DFT results

Calculations on an In atom (bonded to 5 O; 2.66 Å from the defect) at interstitial H (charge +1; as a hydroxyl; nearest metals Ga at 2.5 Å, Ga at 2.6 Å, Zn at 2.6 Å, In at 2.7 Å and Ga at 2.9 Å) in amorphous InGaZnO4 of low density (5.24 g/cm³) with HSE06 on r2SCAN geometries (remark: such values missed their lab check, which had only other elements; a learned potential made the glass; the sign means little, as η is near 1) yield a ¹¹⁵In nuclear quadrupole coupling constant (C_Q) of 262 MHz.